PtNiO₄ (Cmmm), for T = 600 K / r2SCAN+U / lattice thermal conductivity κL in the a direction 15 W m⁻¹ K⁻¹ / lattice contribution to the b-axis thermal conductivity 7.5 W m⁻¹ K⁻¹ / κL along c 40 W m⁻¹ K⁻¹